Calculated properties

ordered LuIBr0.5Cl1.5 in C2 by r2SCAN+rVV10 => magnetic moment 0.00 μ_B/atom
B2CS in Pna21 by hybrid DFT (HSE06) => calculated electronic band gap 2.35 eV
BeNNa in Cmce by AFQMC on cohesion (with the RPA's size correction) => cohesive energy from auxiliary-field quantum Monte Carlo 3.89 eV/atom, proportion of the cohesion energy arising from correlation effects 37 %
1T-CCl2Sc2 in P-3m1 by r2SCAN+rVV10 => calculated density 3.18 g cm⁻³, formation energy ΔEcp relative to the most competing phases -59 meV atom⁻¹, cohesive energy Ec 5.63 eV/atom
Hf2FeBe3 in P63/mmc by DFT (r2SCAN) => average volume per atom 13.1 A^3/atom
GdMg3 in Fm-3m by DFT (r2SCAN) => E_form -0.10 eV/atom
Sr2TaMoO6 in I4/m by r2SCAN+U => calculated density 6.93 g cm⁻³
NiFe5O8 in C2/m by r2SCAN+U => average volume per atom 10.6 A^3/atom
PtSbSe in P213 by DFT (r2SCAN) => E_form -0.47 eV/atom
BLuS3 in Pna21 by DFT (PBE) => E_form -1.14 eV/atom
Ca2MnO6Sn in P21/c by r2SCAN+U => calculated density 5.12 g cm⁻³, formation energy ΔEcp relative to the most competing phases 24 meV atom⁻¹
Cl5NbRb2S in I4mm by r2SCANh => average volume per atom 28.6 A^3/atom
La2Cd3Cl12 in P-3, no spin by r2SCAN+rVV10 => calculated smallest direct band-gap energy Eg,dir 3.72 eV
HNiTi in Pmma by DFT (r2SCAN) => max. atomic moment 0.37 Bohr magnetons, magnetization 0.37 T, Fermi-level spin polarization magnitude 28 %, energy by which FM order is favored over the best competing order 20 meV per magnetic atom
O6TeTm2 in P321 by r2SCAN+rVV10 (remark: 4f moments left out) => magnetic moment 0.00 μ_B/atom
Ta6CN2 in P-31m by DFT (r2SCAN) => E_form -0.91 eV/atom
Fe2GaPd4Sb in R-3m by DFT (r2SCAN) => max. atomic moment 3.27 Bohr magnetons, magnetization 0.00 T, Fermi-level spin polarization magnitude 0.0 %, energy by which FM order is favored over the best competing order -24 meV per magnetic atom
IrLiRh2 in Imm2 by DFT (PBE) => calculated density 12.31 g cm⁻³, formation energy ΔEcp relative to the most competing phases 3 meV atom⁻¹, cohesive energy Ec 5.25 eV/atom, density of states at the Fermi level 0.90 per eV per atom
K2Be5H12 in Cm by hybrid DFT (HSE06) => calculated electronic band gap 3.84 eV
CrSbSe in P213 by DFT (PBE) => E_form -0.20 eV/atom
silver(I) nitrate (AgNO3) in Pnma by DFT (PBEsol) => calculated density 4.18 g cm⁻³; vs experiment: AgNO3 (orthorhombic, Pbca): density = 4.35 g/cm³
FeMo2O4 in Cmcm by r2SCAN+U => average volume per atom 11.2 A^3/atom
Ni5V2O8F4 in P-1 by hybrid DFT (HSE06) => calculated electronic band gap 4.05 eV
Y2Cr3O12 in I-4, no spin by r2SCAN+U => calculated density 2.07 g cm⁻³